OsVSr4O8 in Cmmm, #65 / PBE+U / largest atomic spin magnetic moment: 1.200 Bohr magnetons
BiSb3Se6 in R3m, #160 / PET-OMAD-S+D3(BJ) (machine-learned potential) / K0: 48 GPa